tetragonal Mn4GeAs (P4mm)
functional: r²SCAN
calculated bandgap: 0.00 eV